Simulation summary

a-Si₃N₄ with 4.3 NH₂/nm² and 4.3 NH/nm², reaction N-H* + MoO2Cl2 → N-MoO2Cl* + HCl at a full inhibitor layer of trichloro(propyl)silane (bound by Si(nPr)Cl3 + H* → SiC3H7Cl2* + HCl; 2.6 per nm²), surface cell area 1.16 nm², p = 10 Pa by transition-state theory on r2SCAN+rVV10 (remark: not checked against measurements; from a constrained structure, not a true saddle; its edge-sharing tetrahedra may be unusually reactive; one patch of a glass that a learned potential made; the products lie above the transition state; the slab has a lower form; with estimated vibrations) → log10(net TOF / s⁻¹) at 250 °C, without competing reactions -4.8, log10(net TOF / s⁻¹) at 400 °C, without competing reactions -3.8, log10(net TOF / s⁻¹) at 550 °C, without competing reactions -3.1
gaseous PbOF, name: fluorooxolead by ωB97M-V//ωB97X-D3(BJ) → weight of O-centered 2p orbitals in the vertical-ionization hole orbital 61 %, weight of Pb-centered 6s orbitals in the vertical-ionization hole orbital 14 %, weight of Pb-centered 6p orbitals in the vertical-ionization hole orbital 14 %, weight of F-centered 2p orbitals in the vertical-ionization hole orbital 7 %, root-mean-square (RMS) radius of the orbital from which the electron is removed in vertical ionization 1.8 angstrom
hydroxylated α-Al₂O₃(0001) (15.3 bridging OH/nm²), band of the bend of OH bonded to two Al (mixed with the Al-O stretch of OH bonded to two Al; the 4th highest in wavenumber of 4 such; one mode per cell) at the reacting site after the step O-H* + O-MoF5* → (O)2MoF4* + HF (earlier: MoF6 binds at O-H and loses F as HF), computational cell 1.4 nm² in area by r2SCAN+rVV10 (remark: not checked against measurements; the product may have lower forms; less sure, as it couples to atoms that were held) → absolute IR intensity A per cell (E-field perpendicular to the surface) 2.1 km/mol
SiH₂F₂ adsorbed on C49 TiSi₂(021) with Si termination (a < c < b setting) by r2SCAN+rVV10//rev-vdW-DF2 (remark: the same calculation in rev-vdW-DF2 missed its lab check; some starts fell apart, so it may be short-lived) → adsorption energy E_ads (negative = bound) -0.26 eV, E_f [HF(g)/SiH₄(g)/H₂(g) reference] -2.86 eV
coherent epitaxial W layer on a one-monolayer-thick WSe₂ sheet, 3-ML overlayer by r2SCAN+rVV10 → work function, φ 4.28 eV, shortest interfacial bond length to substrate Se 2.58 angstrom, mean Bader charge per first-layer atom 0.16 e, absolute Hirshfeld spin moment per atom of the top layer 0.00 μB, surface-layer d-band centre with respect to the Fermi level 0.31 eV
amorphous oxide with a metal composition of In:Ga:Zn = 5:1:3, Zn atom (bonded to 4 O; 3.23 Å from the defect) at an O vacancy holding one H (charge +1; as H on metal; the missing O was bonded to 1 Ga and 2 Zn; nearest metals Ga at 1.8 Å, Zn at 2.0 Å, Zn at 2.3 Å, Zn at 2.9 Å and Zn at 3.2 Å) by HSE06 on r2SCAN geometries (remark: such values missed their lab check; a learned potential made the glass) → ⁶⁷Zn quadrupole coupling constant (C_Q) 12.5 MHz
gas-phase reaction Zr(NEtMe)(OMe)3 → Zr(NHMe)(OMe)3 + C2H4 by transition-state theory on PBE0-D3(BJ) (remark: not checked against measurements) → base-10 logarithm of the high-pressure limiting rate constant (in s⁻¹) at 200 °C -16.4, base-10 logarithm of the high-pressure limiting rate constant (in s⁻¹) at 300 °C -11.1, base-10 logarithm of the high-pressure limiting rate constant (in s⁻¹) at 400 °C -7.3
tetragonal P42/nmc Hf₀.₂₅Zr₀.₇₅O₂, no applied stress, one SQS realization with cell contents Zr₂₄Hf₈O₆₄ by HSE06 on r2SCAN+rVV10 geometries (remark: the same calculation in r2SCAN+rVV10 missed its lab check) → energy referenced to the polar Pca21 structure 42.8 meV per formula unit